First-principles data

| Compound | Space group | Case | Functional | Remark | Result |
|---|---|---|---|---|---|
| Ga–Kr pair (neutral atoms, isolated) | - | spin-polarized (unrestricted), lowest state found | scalar-relativistic r2SCAN | - | twice the total spin projection (2S_z) at 2 Å 1; twice the total spin projection (2S_z) at 2.2 Å 1; twice the total spin projection (2S_z) at 2.4 Å 1; twice the total spin projection (2S_z) at 2.6 Å 1; twice the total spin projection (2S_z) at 2.8 Å 1; twice the total spin projection (2S_z) at 3 Å 1 |
| HfO$_{2}$($\bar{1}$11) (monoclinic, chlorinated surface, 9.2 Cl/nm²) | - | reaction Hf(OCH3)* + Cl* + CH3OH(g) → Hf(OCH3)2* + HCl(g) at a top Hf atom (originally bonded to 4 O and 3 Cl), surface unit cell of 1.31 nm² | ωB97M-V//r2SCAN+rVV10 | not checked against measurements; includes the strain of a crowded layer; may include a rearrangement of the surface | reaction energy of the ligand's uptake -0.38 eV |
| gas-phase reaction Sc(vinyl)Cl2 → ScCl2 + vinyl | - | - | PBE0-D3(BJ) | - | r(Sc-C), leaving ligand, reactant geometry 2.097 angstrom; Wiberg-Mayer bond order to the leaving group (total) 0.76; relaxed force constant of the breaking bond 223 N/m; q$_{Bader}$(leaving ligand) in the reactant -0.54 e; vertical bond dissociation energy, electronic energy only 364 kJ/mol |
| [Ta(HPO$_{4}$)(OH)$_{3}$(H$_{2}$O)$_{2}$] dissolved in water | - | distorted octahedral, singlet, ligand bound by 1 phosphoryl O, protonated at phosphoryl O; ligand, in any protonation state: phosphate | B3LYP-D4/C-PCM with no outer waters | - | harmonic frequency of the highest-energy normal mode 3821 1/cm |
| Mo(110)-supported Pt4 cluster | - | putative global minimum, unreacted with the surface | RPBE | the same calculation in r2SCAN+rVV10 missed its lab check | energy gain per atom on clustering of isolated adatoms (positive if clustering is favorable) 0.05 eV; detachment energy of one atom to an isolated adatom 0.14 eV; formation energy per atom relative to the bulk metal -0.92 eV; E$_{bind}$ per atom, free-atom reference (positive = stable) 5.75 eV; fragmentation energy into adsorbed clusters of 2 and 2 atoms 0.28 eV |
| non-crystalline InGaZnO$_{4}$ formed by cooling at 270 kelvin per picosecond | - | O atom (bonded to 2 In and 1 Ga; to 3 In without the defect; 3.06 Å from the defect) at an O vacancy holding one H (charge -1; as H on metal; the missing O was bonded to 2 In, 1 Ga and 1 Zn; nearest metals Ga at 1.8 Å, Zn at 1.9 Å, In at 2.3 Å, In at 3.5 Å and In at 3.6 Å) | HSE06 on r2SCAN geometries | such values missed their lab check; a learned potential made the glass; metals trap two of the electrons, and in HSE06 such forms are almost never as stable as charge +1; includes a lasting rearrangement of the glass | ¹⁷O quadrupolar coupling constant C_Q 3.78 MHz |
| one ruthenium atom on a suspended hexagonal BN single layer containing a double vacancy | - | - | r2SCAN+rVV10 | this method missed its lab check | binding energy at the most stable site, relative to the free atom (positive = bound) 8.28 eV; energy relative to bulk Ru at its deepest site -1.61 eV; energy change from an adatom on the pristine sheet to the most stable site -7.39 eV |
| gaseous Al(NMe2) | - | name: (dimethylamido)aluminium | ωB97M-V without VV10//ωB97X-D3(BJ) | not checked against measurements | orientationally averaged static electronic polarizability 11.5 Å^3 |
| amorphous Ga-Zn oxide (Ga:Zn = 1:1) | - | O atom (neighbours Zn at 1.89 Å (which has 3 O), Zn at 1.95 Å (4 O), Zn at 1.96 Å (4 O), Zn at 2.06 Å (4 O); 2.47 Å from the defect) at interstitial H (charge 0; as H on metal; nearest metals Zn at 1.8 Å, Zn at 1.9 Å, Zn at 2.2 Å, Zn at 2.6 Å and Zn at 2.8 Å) | r²SCAN | a learned potential made the glass; the structure isn't a minimum in HSE06; this form is never the stable one in HSE06 | ¹⁷O Fermi contact term -23.0 MHz; principal value of A(¹⁷O) with the smallest magnitude -0.6 MHz; intermediate-magnitude principal value of the ¹⁷O hyperfine tensor -0.8 MHz; largest-magnitude principal component of the oxygen-17 hyperfine interaction -67.6 MHz |
| anatase TiO$_{2}$ supercell of 12 formula units with 1 Ti replaced by Ba and 1 O vacancy | - | energetically preferred among sampled configurations, mechanically free, P1 structure, axes a ≤ b of the anatase parent cell | PBEsol on r2SCAN+rVV10 geometries | not checked against measurements; the anatase cell is partly reconstructed | a-axis Born effective charge averaged over the O atoms -2.87 e; ⟨Z*$_{bb}$⟩ of O -3.07 e; Born effective charge along c averaged over all O ions -2.71 e |
| the reaction CH3NCH* → CH2NCH* + H* on Si-terminated IrSi(011) (axes b < a < c) | - | - | r2SCAN+rVV10//rev-vdW-DF2 | not checked against measurements | reaction energy E$_{rxn}$, non-interacting separate adsorbates 0.65 eV |
| TiSi2 | Fddd | free-standing 1.07 nm thick (001) film, with a the shortest axis and c the longest, 5 atomic layers, with 5.1 N atoms/nm² adsorbed in an ordered layer on the top face | r²SCAN | - | electronic density of states D(E$_{F}$) per atom of the conducting material 0.427 states/(eV atom) |
| near-interface As dangling bond back-bonded to one Al, one Ga and one In in Al$_{2}$O$_{3}$/As-terminated In$_{0.5}$Ga$_{0.5}$As(001) | - | 1.1 Å into the In0.5Ga0.5As from interface 1, the upper As-terminated (001) face of In0.5Ga0.5As against Al2O3, total charge 0, reaction: As• + H2 → As-H + H | RPBE + transition-state theory with a kT/h prefactor | one path at one site in one model; the released atom ends up bonded, not free; not checked against measurements | order of magnitude, log10(k/s⁻¹), of the forward rate with zero-point vibrational energy correction at 125 °C 5.9; order of magnitude, log10(k/s⁻¹), of the forward rate with zero-point vibrational energy correction at 400 °C 9.0; log10 of the reverse-reaction rate per second with zero-point vibrational energy correction, 125 °C 3.6; log10 of the reverse-reaction rate per second with zero-point vibrational energy correction, 400 °C 7.6 |
| amorphous-state HfF$_{4}$ | - | ligand transfer F* + Hacac → acac* + HF, which hands acac to a top Hf atom (originally bonded to 6 F), surface unit cell of 1.39 nm² | r2SCAN+rVV10 | one site of one small amorphous model | Bader charge of the reacting F at the TS -0.73 e; Bader charge of the reacting Hf at the TS 2.89 e; Bader charge of the reacting H at the TS 0.69 e |
| Si | - | pair made of a substitutional gold impurity and a substitutional aluminum impurity, total spin moment of 1 μB in the -1 charge state and 0 μB in the -2 charge state | r²SCAN | one charge would lose its carrier to a band | total mass-weighted distortion ΔQ (-1/-2) 2.06 amu^½ Å; max. atomic displacement, -1/-2 0.10 angstrom |
| N$_{2}$ adsorbed on monolayer MoS$_{2}$ (freestanding) | - | molecularly adsorbed at 0.72 per nm² | r2SCAN+rVV10 | not checked against measurements | adsorption energy, negative when adsorption is favourable -0.09 eV |
| H interstitial near the SiO$_{2}$/Si(001) interface (model 2) | - | depth 0.1 Å in Si (interface 2), bonded to 2 Si in charge state +1 and to 1 Si in charge state -1 | HSE | one site in one model; includes a wider rearrangement of the stack; this method missed its lab check | defect effective U parameter centered on charge state 0 0.23 eV |
| W$_{17}$O$_{47}$ | P2/m | - | rev-vdW-DF2 | not checked against measurements; its phonons are doubtful; open d shells are described poorly without a U | Gibbs free energy of formation at 200 °C from solid W and O$_{2}$ gas at 1 bar (harmonic approximation) -1.940 eV atom⁻¹; Gibbs free energy of formation at 300 °C from solid W and O$_{2}$ gas at 1 bar (harmonic approximation) -1.874 eV atom⁻¹; Gibbs free energy of formation at 400 °C from solid W and O$_{2}$ gas at 1 bar (harmonic approximation) -1.808 eV atom⁻¹ |
| thermal ALD of Ru on Ru(0001) using Ru(PF$_{3}$)$_{5}$ and CH$_{3}$OH | - | doses: 10 Pa for 2 s then 100 Pa for 10 s, with 5 s purges | a mean-field microkinetic model on r2SCAN+rVV10//rev-vdW-DF2 (worse than guessing on published processes) | this model missed its lab check; no growth of Ru, with solid C favoured; that may be false, as this functional puts deposition too far uphill | net growth per cycle of ruthenium at a deposition temperature of 100 °C 0.00 atoms/nm²; net growth per cycle of ruthenium at a deposition temperature of 200 °C 0.00 atoms/nm²; net growth per cycle of ruthenium at a deposition temperature of 300 °C 0.00 atoms/nm²; net growth per cycle of ruthenium at a deposition temperature of 400 °C 0.00 atoms/nm² |
| AlN | - | pair made of hydrogen in an interstitial position and nitrogen-site oxygen, most stable geometry for each charge state | HSE | the pair may not be bound; not checked against measurements | formation energy relative to the unstrained crystal at -1.5% hydrostatic volume strain, charge +2, Fermi energy at the valence band edge 101 meV; formation energy relative to the unstrained crystal at +1.5% hydrostatic volume strain, charge +2, Fermi energy at the valence band edge -102 meV; formation energy at -2% (001) biaxial strain relative to the unstrained crystal, charge state +2, Fermi level at the valence band maximum -137 meV; formation energy at +2% (001) biaxial strain relative to the unstrained crystal, charge state +2, Fermi level at the valence band maximum 151 meV; change in defect formation energy at -1% strain under uniaxial stress along [100] for charge state +2, most favorable orientation, Fermi level at the VBM -39 meV; change in defect formation energy at +1% strain under uniaxial stress along [100] for charge state +2, most favorable orientation, Fermi level at the VBM 23 meV |
| 4H-SiC | - | carbon-site titanium, substitutional site 2b, coordination number 4 with Si ligands, mean bond length at the site 1.88 Å | r²SCAN | - | nearest-neighbor Ti-C distance (charge state +3) 2.13 angstrom; titanium displacement from the lattice site in the +3 charge state 1.62 angstrom; nearest-neighbor Ti-C distance (charge state +2) 2.13 angstrom; titanium displacement from the lattice site in the +2 charge state 1.55 angstrom; nearest-neighbor Ti-C distance (charge state +1) 2.19 angstrom; titanium displacement from the lattice site in the +1 charge state 1.48 angstrom |
| freestanding anatase-phase (I41/amd) TiO$_{2}$ nanosheet with (001) faces and 8 cation layers | - | clean surface | r2SCAN+rVV10 | this method missed its lab check | interlayer relaxation between cation layers 1 and 2 relative to the bulk (numbered from the surface, averaged over both faces) -2.7 %; interlayer relaxation between cation layers 2 and 3 relative to the bulk (numbered from the surface, averaged over both faces) 0.4 %; interlayer relaxation between cation layers 3 and 4 relative to the bulk (numbered from the surface, averaged over both faces) -0.2 %; interlayer relaxation between cation layers 4 and 5 relative to the bulk (numbered from the surface, averaged over both faces) -0.4 % |
| the gas-phase reaction HCl + SiH(NH2)3 → H2 + SiCl(NH2)3 | - | second reactant: a molecular model of a hydride on nitride; surface modeled: silicon nitride | ωB97M-V//ωB97X-D3(BJ) | - | κ$_{Eckart}$ (highest TS, 100 °C) 1.2; κ$_{Eckart}$ (highest TS, 200 °C) 1.1; κ$_{Eckart}$ (highest TS, 300 °C) 1.1; κ$_{Eckart}$ (highest TS, 400 °C) 1.1 |
| Si-O hydrolysis aided by H2NCH2CH2NH2 (aqueous, SiO$_{2}$ modeled as the cluster Si(OH)F$_{2}$-OSiH$_{3}$) | - | 3 extra explicit H2O, [etchant] = 1 M, associative pathway | LC-ωPBE-D3(BJ)/SMD//B3LYP-D4 | this method missed its lab check | relative Gibbs energy of the pre-reactive complex (25 °C, separated reactants as zero) -20.0 kJ/mol; G(TS1) − G(separated reactants) for Si–O bond formation with H transfer at 25 °C 9.4 kJ/mol; Gibbs energy of the addition intermediate at 25 °C measured from the isolated reactants -14.7 kJ/mol; Gibbs energy at 25 °C of the second transition state, where the silicon–oxygen bond breaks, referenced to infinitely separated reactants 12.0 kJ/mol; ΔG$_{PC}$ relative to isolated reactants (T = 25 °C) -24.0 kJ/mol |
| bare W(110) | - | reaction SiMe2(nOct)(NMe2) → SiMe2(nOct)* + NMe2* (SiMe2(nOct)(NMe2) = (dimethylamino)dimethyl(octyl)silane), 1.48 nm² cell | rev-vdW-DF2//r2SCAN+rVV10 | not checked against measurements | E(adsorbed products) − E(separated reactants), with the surface annealed -2.95 eV |
| Si vacancy near the interface of SiO2 on 4H-SiC(11-20) | - | 6.8 Å into the 4H-SiC from interface 2, at a site bonded to 4 C, Fermi level at the VBM of 4H-SiC, against Si | HISS | one site in one model; the defect moves or rebonds away from this site; not checked against measurements | formation energy of the defect with charge q = +2 4.15 eV; formation energy of the defect with charge q = +1 5.64 eV; formation energy of the defect with charge q = 0 7.98 eV |
| Ta$_{2}$N | P$\bar{3}$1m | Mn impurity, rich limits from the elemental reference phases or the onset of spontaneous vacancy formation, neglecting secondary compound phases | RPBE on r2SCAN geometries | not checked against measurements | activation energy for interstitial diffusion at equilibrium under Ta-rich conditions, referenced to the most stable site 4.78 eV; activation energy for interstitial diffusion at equilibrium under N-rich conditions, referenced to the most stable site 5.96 eV |
| wurtzite GaN with Li on 2.08% of the cation sites and Zr on 4.17% of the cation sites | - | stress-free, one quasi-random Ga45Zr2LiN48 cell | r²SCAN | not checked against measurements | thickness-mode electromechanical coupling coefficient kt² 2.2 % |
| Al(N(CH3)2)2(CH3) adsorbed on Al-terminated Al3Ta(110) | - | - | rev-vdW-DF2 | this method missed its lab check | surface binding energy of the adsorbate, E$_{b}$ (negative if bound) -2.88 eV; formation energy taking Al(s), CH$_{4}$(g), NH$_{3}$(g) and H$_{2}$(g) as the reference states 1.03 eV |
| Si on Ta's site in amorphous Ta2N | - | mean over sites | RPBE on r2SCAN geometries | not checked against measurements; a learned potential made the glass; some hops don't start from their lowest state; sites were chosen for an easy hop of the host's atom | E$_{m}$ into a neighbouring V_Ta 0.23 eV |
| gaseous GeH2(PMe3) | - | name: dihydrido(trimethylphosphine)germanium | ωB97M-V//ωB97X-D3(BJ) | not checked against measurements; the ion is at best metastable; a dipole-bound anion wouldn't show in this basis | adiabatic electron affinity (anion is a weakly bound complex of fragments) -0.13 eV |
| amorphous SiO2 with one OH group to six Si (modelled as Si36O75H6) | - | reaction Si-O + NH3 → Si-NH2 + H-O of one molecule with one Si-O bond, mean over 3 typical bonds | r2SCAN on r2SCAN+rVV10 geometries | the same calculation in r2SCAN+rVV10 missed its lab check on reaction energies; the glass is a bond-switching model | Δ$_{r}$E relative to the infinitely separated molecule and glass, negative if exoergic 1.16 eV |